formula	symmetry	system	theory	result
Ga2CdZn3N2O4	P1	-1.5% uniaxial strain along [100]	HSE	computed minimum vertical band gap 2.213 eV
Bi2NiCoZr2	P-4m2	-	PBEsol+DMFT	long-time d-shell moment in the paramagnet (maximum over sites) 0.097 μ_B; largest equal-time local magnetic moment of any d shell 1.365 μ_B; quasi-particle mass in units of the bare band mass 1.073
Ta3Ni4	I4/mmm	-	GGA-PBEsol	mean atomic volume 13.5 A^3/atom
ordered In0.75Al0.25Sb	P2/m	+3.6% shear strain between [100] and [010]	HSE	computed energy band gap 0.00 eV